Task: estimate the ωB97M-V//r2SCAN+rVV10 result for MoO2Cl2 adsorbed on Si(111), with one H on each top Si atom (coverage 0.87 per nm², reacted: split into MoOCl2 (on H and Si) and O (on Si), 1 Mo-O bond opened) (remark: not checked against measurements; other products may be lower).
Answer: reactive chemisorption energy, gas-phase reference (negative = exothermic) -1.08 eV

Task: estimate the r2SCAN+rVV10 result for atomic S adsorbed on α-cristobalite SiO2(101) with 4.9 single silanols per nm² (coverage 0.61 per nm², reacted: SOH (with OH from the surface, on Si)) (remark: this method missed its lab check; other products may be lower).
Answer: reactive chemisorption energy, gas-phase reference (negative = exothermic) -1.46 eV